Computed values

YScGa (100) surface (P4/nmm, No. 129), 8.5 Å film
functional: DFT (r2SCAN)
mean distance to the closest neighbouring atom: 2.848 Å
film thickness measured between the outermost atomic centers: 6.505 Å
shortest interatomic contact: 2.727 Å

ordered Hf2Se0.5S0.5 (P-6m2, No. 187), P_S, 1 in 4
functional: r2SCAN+SOC
D(E) averaged from about 0.4 eV below to about 0.4 eV above EF: 0.337 states/eV per atom

Pb7S2Te5 (P-1, No. 2), Al_Pb (next to 6 Te), 1 in 14
functional: DFT (r2SCAN)
energy of substitution: 0.9 eV

InAl4P2As3 (I-4m2, No. 119), Cd_In, 1 in 5
functional: r2SCAN+rVV10
energy of substitution: 1.1 eV

SrCa2Ga2 (100) surface (I4/mmm, No. 139), 7.3 Å film
functional: hybrid DFT (HSE06)
D(E) averaged from about 0.2 eV below to about 0.2 eV above EF: 0.620 states/eV per atom

MgTi2C (R-3m), N substituting for C, 1 in 7
functional: BLYP
D(E) averaged from about 0.4 eV below to about 0.4 eV above EF: 0.665 states/eV per atom

GaAl3P2Sb2 (Amm2, No. 38)
functional: hybrid DFT (HSE06)
theoretical largest eigenvalue gap in the neighborhood of the Fermi level: 1.109 eV
theoretical occupied-unoccupied gap: 1.109 eV

ordered GaTe0.5S0.5 (P6_3mc, No. 186), sheet, 2 layers
functional: HSE06+D3(BJ)
remark: doubtful
ionization potential: 4.8 eV